{"compound": "the reaction SiH4* → SiH3* + H* on Ir(211) precovered with 1.6 acac per nm²", "system": "1.82 nm² cell, acac: acetylacetonate", "method": "optB88-vdW//rev-vdW-DF2", "remark": "not checked against measurements; the layer rearranges into a lower form than its reference; it may split as it lands; a bond is so stretched that an adsorbate may be little more than its pieces; the layer rearranges into a higher form than its reference, and a lower one may exist; an adsorbed state may be short-lived; the layer has a lower arrangement that the search missed; the search may have missed a lower arrangement of the layer", "energy change of the surface reaction, each species adsorbed on its own [eV]": -2.42}
{"compound": "reaction Ni(CH2CHCH)(Cp)* → Ni(Cp)* + CH2CHCH* on Al-terminated NiAl(100)", "method": "RPBE//rev-vdW-DF2", "remark": "this method puts whole depositions too far uphill", "energy change of the surface reaction, each species adsorbed on its own [eV]": -1.28}